First-principles data

Within r2SCAN meta-GGA, rhombohedral Hf₂TiNb₂N₅ (R3m, no. 160) (remark: doubtful: it includes the strain energy of another functional's geometry) is found to have an E_f of -1.60 eV/atom. Within PBE+D3(BJ), SnSSe (P-3m1) is found to have an E_f of -0.44 eV/atom. Within MACE-MPA-0 (machine-learned potential), MnCu2In (Fm-3m) is found to have an E_f of 0.05 eV/atom. orthorhombic PbMn₂SeTe₂ (Imm2, no. 44) was studied in r2SCAN meta-GGA, where its E_f equals -0.53 eV/atom. tetragonal In₃GaS₄ (I-42m, no. 121) was studied in DFT-LDA, where its E_f equals -0.55 eV/atom. monoclinic In₂Ga₂AlP₅ (Cm, no. 8) was studied in SevenNet-l3i5 (machine-learned potential), where its E_f equals -0.38 eV/atom. monoclinic Fe₅Pt₂Ni₃ (P2/m, no. 10) was studied in DFT (PBEsol), where its E_f equals -0.09 eV/atom. Within DFT (PBEsol), BiGaPSb (Pmm2) is found to have an E_f of 0.10 eV/atom. Within r2SCAN meta-GGA, orthorhombic K₂Sr₈Si₃S₅ (Fmm2, no. 42) is found to have an E_f of -1.17 eV/atom. tetragonal Co₂PtNiAl₄ (P4/mmm, no. 123) was studied in revPBE (remark: doubtful: it includes the strain energy of another functional's geometry), where its E_f equals -0.63 eV/atom. Within DFT (PBEsol), tetragonal PbWS₄ (I4₁/a, no. 88) is found to have an E_f of -0.39 eV/atom. Within DFT (PBE), Pb3SnNb2O9 (P-3m1) (remark: doubtful: it includes the strain energy of another functional's geometry) is found to have an E_f of -1.79 eV/atom. tetragonal Ga₂BiSe₄ (P4/nnc, no. 126) was studied in r2SCAN meta-GGA, where its E_f equals -0.64 eV/atom. trigonal GaAlN₂ (P3m1, no. 156) (P3m1 ordering, 33% unlike pairs) was studied in PBE+D3, where its E_f equals -0.94 eV/atom. monoclinic Sc₄Se₃Te₃ (Pm, no. 6) was studied in PBE+D3(BJ), where its E_f equals -1.40 eV/atom. cubic K₂CuMnF₆ (Fm-3m, no. 225) was studied in LAK (remark: doubtful: it includes the strain energy of another functional's geometry), where its E_f equals -2.88 eV/atom. Within r2SCAN meta-GGA, orthorhombic PbBi₂ZrO₆ (Pmm2, no. 25) is found to have an E_f of -1.77 eV/atom. tetragonal NbVN₂ (P4/mmm, no. 123) was studied in DFT (PBEsol), where its E_f equals -1.16 eV/atom. hexagonal Ti₃Co₃GeSi₂ (P-62m, no. 189) was studied in DFT (PBEsol) (remark: doubtful: it includes the strain energy of another functional's geometry), where its E_f equals -0.78 eV/atom. trigonal Ga₂NP (P3m1, no. 156) was studied in PET-MAD-S 1.6 (machine-learned potential), where its E_f equals -0.33 eV/atom. Within DFT (PBE), monoclinic Y₂TaNbO₈ (C2, no. 5) (remark: doubtful: it includes the strain energy of another functional's geometry) is found to have an E_f of -3.25 eV/atom. Within r2SCAN meta-GGA, tetragonal BaMnSO₂ (P4/mmm, no. 123) (remark: doubtful: it includes the strain energy of another functional's geometry) is found to have an E_f of -1.74 eV/atom. tetragonal RuCoNi (I4mm, no. 107) was studied in DFT-LDA (remark: doubtful: it includes the strain energy of another functional's geometry), where its E_f equals 0.14 eV/atom. Within DFT (PBEsol), monoclinic Si₂GeSb₄ (P2₁/m, no. 11) (remark: doubtful: it includes the strain energy of another functional's geometry) is found to have an E_f of 0.35 eV/atom. orthorhombic CaCdSn₂ (Amm2, no. 38) was studied in DFT (PBE), where its E_f equals -0.26 eV/atom. Within LAK, orthorhombic BaSrNbTiO₆ (Pmmm, no. 47) (remark: doubtful: it includes the strain energy of another functional's geometry) is found to have an E_f of -3.33 eV/atom. rhombohedral indium manganite (R3m, no. 160) was studied in DFT (PBE) (remark: not the ground state), where its E_f equals -1.65 eV/atom. Within DFT-LDA, monoclinic diniobium pentoxide (P2/m, no. 10) (remark: doubtful: it includes the strain energy of another functional's geometry) is found to have an E_f of -3.03 eV/atom. Experimentally, Nb2O5 (P2/m) has a formation enthalpy of -1899.5 kJ/mol (α, 298 K). Within PW91, Pb2TiSnO6 (I4mm) (remark: doubtful: it includes the strain energy of another functional's geometry) is found to have an E_f of -1.84 eV/atom. Within PBE+U, monoclinic Rb₂KCrO₃ (P2₁/c, no. 14) is found to have an E_f of -1.71 eV/atom. Within r2SCAN meta-GGA, orthorhombic In₄P₃As (Amm2, no. 38) (remark: doubtful: it includes the strain energy of another functional's geometry) is found to have an E_f of -0.37 eV/atom. bridgmanite (MgSiO3) (Pnma) was studied in DFT-LDA, where its E_f equals -3.12 eV/atom. In experiments on it, the formation enthalpy is -1450 kJ/mol (perovskite, 298 K).